Simulation summary

[DD-PBE0 on HSE06 geometries] MgO (space group Fm-3m), Zn on Mg's site, charge +1, spin 1/2, about D2h symmetry, nucleus: Mg with 6 O at 2.07 to 2.13 Å, 2.13 Å from the atom with the most spin, mean of 4 alike (remark: the isotropic part lacks core polarization): isotropic HFCC of magnesium-25 = 1.15 MHz, b(²⁵Mg) = (A∥ − a)/2 = 0.07 MHz